GaInS$_{2}$Se monolayer of the α-In$_{2}$Se$_{3}$ structure type, stacked S-Ga-Se-In-S upward from the bottom, AbBaC stacking (polar), lattice optimized for this stacking, energy zero at the polar form with the 4-fold metal below | PBEsol (remark: not checked against measurements) | energy relative to the polar form -0.44 meV per 5-atom cell
single quintuple layer of Al$_{2}$Se$_{2}$Te in the α-In$_{2}$Se$_{3}$ type with Se-Al-Se-Al-Te atomic sheets from the bottom, AbBaC stacking (polar), lattice optimized for this stacking, energy zero at the polar form with the 4-fold metal below | r²SCAN (remark: not checked against measurements) | energy relative to the polar form 7.24 meV per 5-atom cell
an α-In2Se3-type monolayer of AlInSeTe2 (Te-Al-Se-In-Te from the bottom), the polar form is the one with its fourfold metal below, in a form that is polar, but stacked as AbBaC, on its own relaxed lattice | PBEsol (remark: not checked against measurements; the gap closes away from the polar form, so it's sensitive to the k-mesh) | energy relative to the polar form 13.02 meV per 5-atom cell
monolayer α-In$_{2}$Se$_{3}$-type AlInS$_{3}$ whose planes run S, Al, S, In, S from the bottom, reversed form (fourfold metal on top), relaxed cell, vs. polar form with fourfold metal at bottom | r²SCAN+rVV10 (remark: not checked against measurements) | energy relative to the polar form 278.21 meV per 5-atom cell
an α-In2Se3-type monolayer of AlGaSe3 (Se-Al-Se-Ga-Se from the bottom), the polar form is the one with its fourfold metal below, in a form with sixfold metals and the middle anion centred (AbCaB), on the polar form's lattice | LDA (remark: not checked against measurements) | energy relative to the polar form 40.86 meV per 5-atom cell
an α-In2Se3-type monolayer of GaInSe3 (Se-Ga-Se-In-Se from the bottom), the polar form is the one with its fourfold metal below, in a form that is polar, but stacked as AbBaC, on its own relaxed lattice | r²SCAN+rVV10 (remark: not checked against measurements) | energy relative to the polar form 5.85 meV per 5-atom cell
GaInSe$_{2}$Te monolayer of the α-In$_{2}$Se$_{3}$ structure type, stacked Se-Ga-Te-In-Se upward from the bottom, AbCaB phase, octahedral–octahedral, middle anion central, independently optimized lattice, zero at the polar form with the fourfold cation beneath | LDA (remark: not checked against measurements; rough, as the gap is nearly or fully closed; the gap closes away from the polar form, so it's sensitive to the k-mesh) | energy relative to the polar form 56.84 meV per 5-atom cell
monolayer α-In$_{2}$Se$_{3}$-type AlInSe$_{3}$ whose planes run Se, Al, Se, In, Se from the bottom, AbBaC stacking (polar), lattice optimized for this stacking, energy zero at the polar form with the 4-fold metal below | r²SCAN+rVV10 (remark: not checked against measurements) | energy relative to the polar form -3.58 meV per 5-atom cell
an α-In2Se3-type monolayer of Ga2Te3, in a form with sixfold metals and the middle anion centred (AbCaB), on its own relaxed lattice | r²SCAN (remark: not checked against measurements; the gap closes away from the polar form, so it's sensitive to the k-mesh; the polar form is unstable) | energy relative to the polar form 410.47 meV per 5-atom cell
AlGaSSe$_{2}$ monolayer of the α-In$_{2}$Se$_{3}$ structure type, stacked Se-Al-S-Ga-Se upward from the bottom, AbBaC stacking (polar), lattice optimized for this stacking, energy zero at the polar form with the 4-fold metal below | PBEsol (remark: not checked against measurements) | energy relative to the polar form 3.68 meV per 5-atom cell
an α-In2Se3-type monolayer of Al2S2Se (S-Al-S-Al-Se from the bottom), the polar form is the one with its fourfold metal below, in the reversed form with its fourfold metal above, on the polar form's lattice | r²SCAN (remark: not checked against measurements) | energy relative to the polar form 57.30 meV per 5-atom cell | electrostatic potential step (vacuum above minus below) 2.253 V